OH-terminated amorphous HfO2 (6.7 OH nm⁻²), reaction O-H* + HfCp(OMe)3 → O-Hf(OMe)3* + CpH (HfCp(OMe)3 = (cyclopentadienyl)trimethoxohafnium) at a full inhibitor layer of acetic acid (bound by AcOH + OH* → C2H3O2* + H2O; 6.7 per nm²), less one molecule per cell,, 1.19 nm² cell, gas at 10 Pa
functional: transition-state theory on ωB97M-V//r²SCAN+rVV10
remark: not checked against measurements; a surface atom is drawn up, over an unknown barrier; an unconfirmed saddle; one patch of a glass that a learned potential made; with estimated vibrations
log10 of the site-normalised net rate (s⁻¹) at 150 °C, parallel reactions not considered: -15.8
log10 of the site-normalised net rate (s⁻¹) at 250 °C, parallel reactions not considered: -14.2
log10 of the site-normalised net rate (s⁻¹) at 350 °C, parallel reactions not considered: -13.1

(2×1)-O/W(110) with 1/2 ML of O at 3-fold sites, reaction RuCp2 → C10H9Ru* + H* (by C-H scission, with the H going to the surface's O; RuCp2 = bis(cyclopentadienyl)ruthenium), 1.13 nm² cell, gas at 10 Pa
functional: transition-state theory on optB88-vdW//r²SCAN+rVV10
remark: r2SCAN+rVV10 missed its lab check on sticking probabilities; the product can fall back, so it assumes a further step that takes 1 s; with estimated vibrations
log10 of the site-normalised net rate (s⁻¹) at 150 °C, parallel reactions not considered: -8.8
log10 of the site-normalised net rate (s⁻¹) at 250 °C, parallel reactions not considered: -9.7
log10 of the site-normalised net rate (s⁻¹) at 350 °C, parallel reactions not considered: -10.2
log10 of the site-normalised net rate (s⁻¹) at 450 °C, parallel reactions not considered: -10.6

TiN(111), with a full layer of O in the places of the next N, and H on one O in three, carrying the product of O-H* + Ru(EtCp)2 → O-Ru(EtCp)* + EtCpH, reaction Ru(EtCp)* + H2 → RuH(EtCp)* + H* (with that H on an atom that held the fragment), 0.93 nm² cell, gas at 10 Pa
functional: transition-state theory on rev-vdW-DF2//r²SCAN+rVV10
remark: not checked against measurements; the precursor's own reaction is doubtful; the product can fall back, so it assumes a further step that takes 1 s; the reference surface relaxed to a lower form
log10 of the site-normalised net rate (s⁻¹) at 150 °C, parallel reactions not considered: -15.6
log10 of the site-normalised net rate (s⁻¹) at 250 °C, parallel reactions not considered: -14.7
log10 of the site-normalised net rate (s⁻¹) at 350 °C, parallel reactions not considered: -14.1
log10 of the site-normalised net rate (s⁻¹) at 450 °C, parallel reactions not considered: -13.6

bare Ru(0001), reaction HfCl4 → HfCl3* + Cl* at a full inhibitor layer of p-toluidine (bound by toluidine → C7H8N* + ½ H2; 1.9 per nm²), 1.57 nm² cell, gas at 10 Pa
functional: transition-state theory on rev-vdW-DF2//r²SCAN+rVV10
remark: not checked against measurements; an unconfirmed saddle; the inhibitors move aside, over an unknown barrier; the product can fall back, so it assumes a further step that takes 1 s; the top may be a constrained point on the way into the layer; with estimated vibrations
log10 of the site-normalised net rate (s⁻¹) at 150 °C, parallel reactions not considered: -1.2
log10 of the site-normalised net rate (s⁻¹) at 250 °C, parallel reactions not considered: -3.5
log10 of the site-normalised net rate (s⁻¹) at 350 °C, parallel reactions not considered: -5.0

methyl-functionalized amorphous SiO2 (model of SiOCH) with 2.8 Si-CH3/nm² and 1.4 OH/nm², reaction Ru(tmm)(CO)3 → Ru(tmm)(CO)2* + CO (Ru(tmm)(CO)3 = tricarbonyl(trimethylenemethane)ruthenium) at a full inhibitor layer of bis(dimethylamino)dimethylsilane (bound by SiMe2(NMe2)2 + H* → SiC4H12N* + C2H7N; 0.7 per nm²), 1.45 nm² cell, gas at 10 Pa
functional: transition-state theory on HSE06-D3(BJ)//r²SCAN+rVV10
remark: not checked against measurements; a spectator ligand has slipped on or left its metal; from a constrained structure, not a true saddle; one patch of a glass that a learned potential made; the constraint may raise the top; the slab may have a lower form; the true top may be higher; with estimated vibrations
log10 of the site-normalised net rate (s⁻¹) at 150 °C, parallel reactions not considered: -23.5
log10 of the site-normalised net rate (s⁻¹) at 250 °C, parallel reactions not considered: -19.1
log10 of the site-normalised net rate (s⁻¹) at 350 °C, parallel reactions not considered: -16.1